Simulation summary

We ran r2SCAN on Ag1 Ni1 P1 in Pnma and found that its density of states within about 0.4 eV of the Fermi energy is 0.469 states/eV per atom. We ran PET-OMAD-S (machine-learned potential) on Cd2Zn2STe3 in Cm (remark: without LO-TO splitting) and found that its top zone-centre optical mode is 264 cm⁻¹. When Ba3 Hg1 Mn1 O6 in R-3c is calculated with PBE+U, the E_f is -2.36 eV per atom. When C1 Pb1 Si1 Sn1 in Pmm2 (fixed GeSiCSn cell) is calculated with r²SCAN+rVV10, the calculated bandgap is 0.00 eV. We ran PBEsol on L12 Ni3Fe in Pm-3m ((001) in-plane biaxial strain of -1.2%) and found that its density of states within about 0.2 eV of the Fermi energy is 0.749 states/eV per atom, its mean Fermi velocity ⟨v_F⟩ is 3.180 10⁵ m/s, its spin polarization near the Fermi level is -59.79 %, its largest atomic spin magnetic moment is 2.820 Bohr magnetons, its E_strained − E_unstrained is 3.158 meV per atom and its half-trace of the in-plane stress tensor (compression negative) is -3.883 GPa. Experiment gives unstrained Ni3Fe (Cu3Au type, Pm-3m) an ordered moment of 2.97 μB (for Fe, ordered, neutron diffraction). When Cd3V2O8 in Pmc21 is calculated with PBE+U, the E_f is -1.95 eV per atom. We ran LDA on Ga3AlN4 in P3m1 and found that its calculated bandgap is 2.47 eV. When Al0.25Ga0.75N (alloy, amorphous) is measured, the optical gap is 4.1 eV (film, from transmission cutoff near 300 nm, UV-visible transmission). We ran SCAN on Al2GaP3 in P3m1 and found that its calculated lowest direct bandgap is 2.401 eV.